When the boron–manganese complex (B_Ga–Mn_Ga) in gallium mononitride (charge +2, spin 1, about Cs symmetry, nucleus: Ga with 4 N at 1.93 to 2.02 Å, 3.2 Å from the atom with the most spin, mean of 2 alike) is calculated with PBEsol on HSE06 geometries (remark: the isotropic part lacks core polarization), the gallium-69 contact hyperfine constant is 21.1 MHz and the b(⁶⁹Ga) (axial hf term, A∥ = a + 2b) is 1.91 MHz.
We ran r2SCAN on HSE06 geometries on the fluorine–iron complex (F_O–Fe_Ga) in β-gallium sesquioxide in C2/m, No. 12 (charge 0, spin 2, on the O site with 3 Ga at a mean 1.91 Å and the Ga site with 6 O at a mean 2.00 Å, about C1 symmetry, nucleus: Ga with 4 O at 1.82 to 1.87 Å, 3.3 Å from the atom with the most spin) (remark: the isotropic part lacks core polarization; in a test radical the isotropic part was over 25% off the all-electron value) and found that its gallium-69 contact hyperfine constant is 9.95 MHz and its b(⁶⁹Ga) (axial hf term, A∥ = a + 2b) is 0.63 MHz.